Computed values

| Crystal | Space group | Functional | Remark | Electron effective mass [mₑ] |
|---|---|---|---|---|
| Pb6S5Se | C2/m | optB88-vdW | doubtful | 0.15 |